First-principles data

At the a learned potential, on slabs that it relaxed and DFT didn't level, LiSr2(SO4)2(OH) (P3_1, trigonal) shows a mean surface energy of the equilibrium shape, from slabs that a learned potential relaxed and DFT didn't of 0.49 J/m², a share of the equilibrium shape on its main form of face, from slabs that a learned potential relaxed and DFT didn't of 42 %, a flatness of the equilibrium shape, from slabs that a learned potential relaxed and DFT didn't of 1, an elongation of the equilibrium shape, from slabs that a learned potential relaxed and DFT didn't of 2.53 and a sphericity of the equilibrium shape, from slabs that a learned potential relaxed and DFT didn't of 0.85.
According to a learned potential, on slabs that it relaxed and DFT didn't, aluminum vanadium oxide (AlVO4) (I-43d, cubic) has a mean surface energy of the equilibrium shape, from slabs that a learned potential relaxed and DFT didn't of 0.89 J/m², a share of the equilibrium shape on its main form of face, from slabs that a learned potential relaxed and DFT didn't of 53 %, a flatness of the equilibrium shape, from slabs that a learned potential relaxed and DFT didn't of 1, an elongation of the equilibrium shape, from slabs that a learned potential relaxed and DFT didn't of 1 and a sphericity of the equilibrium shape, from slabs that a learned potential relaxed and DFT didn't of 0.95.
According to a learned potential, on slabs that it relaxed and DFT didn't, ZnNi12O6(OH)10F4 (C2/m, monoclinic) (face: (3 1 2)) has a mean surface energy of the equilibrium shape, from slabs that a learned potential relaxed and DFT didn't of 0.58 J/m², a share of the equilibrium shape on its main form of face, from slabs that a learned potential relaxed and DFT didn't of 27 %, a flatness of the equilibrium shape, from slabs that a learned potential relaxed and DFT didn't of 1.06, an elongation of the equilibrium shape, from slabs that a learned potential relaxed and DFT didn't of 2.05, a sphericity of the equilibrium shape, from slabs that a learned potential relaxed and DFT didn't of 0.84 and a share of the equilibrium shape on {312}, from slabs that a learned potential relaxed and DFT didn't of 22 %.
According to a learned potential, on slabs that it relaxed and DFT didn't, Sm2NiSiI (P-6m2, hexagonal) has a mean surface energy of the equilibrium shape, from slabs that a learned potential relaxed and DFT didn't of 0.87 J/m², a share of the equilibrium shape on its main form of face, from slabs that a learned potential relaxed and DFT didn't of 35 %, a flatness of the equilibrium shape, from slabs that a learned potential relaxed and DFT didn't of 1.86, an elongation of the equilibrium shape, from slabs that a learned potential relaxed and DFT didn't of 1 and a sphericity of the equilibrium shape, from slabs that a learned potential relaxed and DFT didn't of 0.90.